Simulation summary

Crystal	Symmetry	Method	Remark	Result	experiment
La4P3N	Pm-3m	GGA-PBE	doubtful	GH 47.23 GPa; Hill-averaged Young's modulus 117.7 GPa; Poisson's ratio (Voigt–Reuss–Hill average) 0.246; longitudinal wave speed cL in a polycrystal 5.117 km s⁻¹; transverse wave speed cT in a polycrystalline solid 2.971 km s⁻¹; ΘD (elastic) 332.6 K	-
Sn3SiGe2	Imm2	GFN1-xTB (tight binding)	-	GH 20.35 GPa; Hill-averaged Young's modulus 55.31 GPa; maximum phonon frequency at Γ (simulation cell) 346.0 cm^-1; SnGe–SnSi mixing energy (I-4m2 endmembers as reference) -23.80 meV per atom; Poisson's ratio (Voigt–Reuss–Hill average) 0.359; calculated Vickers hardness (empirical relation) 3.073 GPa	-
HfMg2SiAs4	I-4	SevenNet-l3i5 (machine-learned potential)	-	GH 12.30 GPa; Hill-averaged Young's modulus 34.23 GPa; maximum phonon frequency at Γ (simulation cell) 343.3 cm^-1; MgSiAs2–MgHfAs2 mixing energy (I-42d endmembers as reference) 20.39 meV per atom; Poisson's ratio (Voigt–Reuss–Hill average) 0.392; longitudinal wave speed cL in a polycrystal 3.968 km s⁻¹	-
zinc blende GaP	F-43m	PET-MAD-S 1.6 (machine-learned potential)	-	GH 49.65 GPa; Hill-averaged Young's modulus 122.8 GPa; elastic stiffness c11 122.8 GPa; elastic stiffness c12 55.46 GPa; elastic stiffness c44 64.45 GPa; Poisson's ratio (Voigt–Reuss–Hill average) 0.237	shear modulus = 56.5 GPa, Young's modulus = 142 GPa, C11 = 141.2 GPa (cubic ZnS structure), C12 = 62.53 GPa (single crystal, 300 K), C44 = 71.43 GPa, Poisson's ratio = 0.31 (single crystal)
NiCoFe	Imm2	PET-OMat-S (machine-learned potential)	-	GH 109.4 GPa; Hill-averaged Young's modulus 205.6 GPa	NiCoFe (Fm-3m): shear modulus = 60 GPa (polycrystal); NiCoFe (fcc, Fm-3m): Young's modulus = 162.3 GPa (tensile test)
Nb2CO	P-62m	MACE-MPA-0 (machine-learned potential)	-	GH 61.00 GPa; Hill-averaged Young's modulus 166.4 GPa; elastic stiffness c11 279.2 GPa; elastic stiffness c12 193.6 GPa; elastic stiffness c13 140.4 GPa; elastic stiffness c33 328.1 GPa	-
ZnGe2O5	Cmcm	rigid-ion Morse (force field)	-	GH 89.57 GPa; Hill-averaged Young's modulus 232.4 GPa; maximum phonon frequency at Γ (simulation cell) 942.5 cm^-1; Poisson's ratio (Voigt–Reuss–Hill average) 0.298; longitudinal wave speed cL in a polycrystal 7.401 km s⁻¹; transverse wave speed cT in a polycrystalline solid 3.973 km s⁻¹	-
Ga2In3P2As3	R3m	MACE-MPA-0+D3(BJ) (machine-learned potential)	-	GH 25.38 GPa; Hill-averaged Young's modulus 67.26 GPa; elastic stiffness c11 105.4 GPa; elastic stiffness c12 46.77 GPa; elastic stiffness c13 38.09 GPa; elastic stiffness c33 120.2 GPa	-
zinc blende GaAs	-	PBE+D3	-	GH 42.82 GPa; Hill-averaged Young's modulus 106.1 GPa; elastic stiffness c11 107.3 GPa; elastic stiffness c12 48.04 GPa; elastic stiffness c44 54.81 GPa; Poisson's ratio (Voigt–Reuss–Hill average) 0.239	shear modulus = 46.6 GPa, Young's modulus = 120 GPa (zincblende), C11 = 119 GPa (cubic, 298 K), C12 = 53.5 GPa (293 K), C44 = 60.4 GPa, Poisson's ratio = 0.24
MnFeNi2	P4/mmm	SevenNet-l3i5 (machine-learned potential)	-	GH 60.15 GPa; Hill-averaged Young's modulus 159.0 GPa; elastic stiffness c11 174.8 GPa; elastic stiffness c12 112.6 GPa; elastic stiffness c13 145.6 GPa; elastic stiffness c33 224.7 GPa	-
TiVGeSi3	C2	PET-OMAD-S (machine-learned potential)	-	GH 110.7 GPa; Hill-averaged Young's modulus 265.8 GPa	-
LaYGeI2	R3m	DFT-LDA	-	GH 16.20 GPa; Hill-averaged Young's modulus 40.63 GPa; elastic stiffness c11 69.57 GPa; elastic stiffness c12 19.70 GPa; elastic stiffness c13 12.70 GPa	-
Ti2HfN3	C2/c	PET-OMat-S (machine-learned potential)	-	GH 136.2 GPa; Hill-averaged Young's modulus 346.4 GPa; Poisson's ratio (Voigt–Reuss–Hill average) 0.272; longitudinal wave speed cL in a polycrystal 7.186 km s⁻¹; transverse wave speed cT in a polycrystalline solid 4.021 km s⁻¹; ΘD (elastic) 610.6 K	-
cubic SnSrO3	Pm-3m	GGA-PBEsol	-	GH 94.41 GPa; Hill-averaged Young's modulus 235.8 GPa; elastic stiffness c11 306.9 GPa; elastic stiffness c12 81.54 GPa; elastic stiffness c44 83.88 GPa; Poisson's ratio (Voigt–Reuss–Hill average) 0.249	-
ordered Si0.875Ge0.125	P-43m	PET-OMat-S (machine-learned potential)	-	GH 58.79 GPa; Hill-averaged Young's modulus 143.0 GPa; ΔH_mix from the Fd-3m end members Si and Ge 7.970 meV per atom; Poisson's ratio (Voigt–Reuss–Hill average) 0.216; calculated Vickers hardness (empirical relation) 8.877 GPa; longitudinal wave speed cL in a polycrystal 7.767 km s⁻¹	-
Bi2AgLiO6	R3	SevenNet-l3i5 (machine-learned potential)	-	GH 10.80 GPa; Hill-averaged Young's modulus 30.70 GPa; maximum phonon frequency at Γ (simulation cell) 487.1 cm^-1; Poisson's ratio (Voigt–Reuss–Hill average) 0.421	-